According to PBEsol ΔSCF on r²SCAN+rVV10 geometries, a surface Zr atom (bonded to 7 O, and to Cl of the adsorbate; 1.1 Å below the adsorbate-free surface's top heavy atom) beside reacted Si(nPr)Cl3 (split into C3H7Cl2Si (on O and Zr) and Cl (on Zr)) on hydroxylated monoclinic ZrO2(-111), with 4.5 bridging OH per nm² (coverage 0.75 per nm²) (remark: its lab check passed, but had no case like this; other products may be lower; less sure for a transition metal in a compound) has a Zr 3d5/2 BE shift from the substrate signal of 0.30 eV.